Calculated properties

[DFT-r2SCAN] Dy4GaS2 (space group Cmcm, no. 63): energy of formation = -1.55 eV/atom
[G₀W₀@r2SCAN] Mg2Cd3Se5 (space group I-4m2): calculated excess of the least direct gap over the band gap by G0W0, before the exciton = 0.00 eV